First-principles data

When Cs₂HBr (space group R3̄m) is calculated with r2SCAN+rVV10, the magnetic moment is 0.0 μB/atom.

We ran GW (G₀W₀@r2SCAN) on SrGe(BO3)2 (space group P21/c) and found that its theoretical band gap is 7.6 eV.

We ran r2SCAN+rVV10 on Ra2P2PoS5 (space group P-1) and found that its volume is 28 Å³/atom.

We ran DFT (r2SCAN) on MnBe₂B₂ (space group I4/mmm) and found that its density is 4.00 g/cm³, its cohesive energy is 4.80 eV/atom and its states at Fermi level is 0.139 per eV per atom.

When NaNbO3 (Pbcm) is measured, the band gap is 3.26 eV. When sodium niobate (space group Pnma) is calculated with DFT (PBE), the theoretical band gap is 2.0 eV.

We ran DFT (r2SCAN) on sodium nickel oxide (space group Pmmn) and found that its formation energy is -1.4 eV/atom.

When Rb2CeBr5 (space group Pnma) is calculated with r2SCAN+U, the density is 4.18 g/cm³ and the energy above competing phases is -35 meV/atom.

When LiMn₂F₆ (space group P4₂/mnm) is calculated with DFT (r2SCAN), the formation energy is -2.9 eV/atom.

When AgPdF₃ (space group R3̄c) is calculated with DFT (r2SCAN), the volume is 14 Å³/atom.

We ran DFT (r2SCAN) on V3Al (space group I4/m) and found that its largest atomic moment is 1.87 μB, its magnetisation is 0.00 T and its lead of parallel spins over the best other order is -162.4 meV per magnetic atom.

When TiV₄Al₂C₃ (space group R3̄m) is calculated with DFT (r2SCAN), the shear modulus is 146 GPa and the Young's modulus is 349 GPa.

When ZrPd₂Zn (space group P6₃/mmc) is calculated with DFT (PBEsol), the formation energy is -0.7 eV/atom.